Computed values

Boltzmann equation in the hybrid HSE06 gives MgO4V2 in I41/a (temperature: 600) (remark: without scattering by spins) a HSE06 lattice thermal conductivity κ_lat at 600 K, averaged over x, y and z of 13.7 W/mK, a min. principal κL (600 K, BTE, HSE06) of 13.64 W/mK and a ratio of maximum to minimum directional lattice thermal conductivity at 600 K from the Boltzmann transport equation with HSE06 of 1.01.
Boltzmann equation in the hybrid HSE06 predicts that O3TiV in R-3 (temperature: 600) (remark: without scattering by spins) has a HSE06 lattice thermal conductivity κ_lat at 600 K, averaged over x, y and z of 6.5 W/mK, a min. principal κL (600 K, BTE, HSE06) of 6.28 W/mK and a ratio of maximum to minimum directional lattice thermal conductivity at 600 K from the Boltzmann transport equation with HSE06 of 1.10.